Formula, Case, Method, Remark, Isotropic ¹¹⁵In hyperfine coupling [MHz], Principal ¹¹⁵In hyperfine value (smallest in size) [MHz], Principal ¹¹⁵In hyperfine value (middle in size) [MHz], Principal ¹¹⁵In hyperfine value (largest in size) [MHz]
amorphous InGaZnO4 of low density (5.24 g/cm³), "In atom (neighbours O at 2.07, 2.09, 2.13, 2.13 and 2.21 Å; nearest metal Ga at 3.03 Å; 2.12 Å from the defect) at an O vacancy (charge +1; the missing O was bonded to 2 In and 2 Zn; nearest metals In at 1.8 Å, In at 2.1 Å, Zn at 2.2 Å, Zn at 2.3 Å and Ga at 3.4 Å)", HSE06 on r2SCAN geometries, not checked against measurements; a learned potential made the glass; this method's Ga and In couplings were 30 to 70% too small in two measured radicals; the isotropic part lacks core polarization; this form is never the stable one in HSE06, 184, 155, 159, 239